{"formula": "trigonal AlGaS2Se", "sg": "P-3m1", "xc": "optB86b-vdW", "E_hull (compound itself excluded from the hull) [meV atom⁻¹]": 40}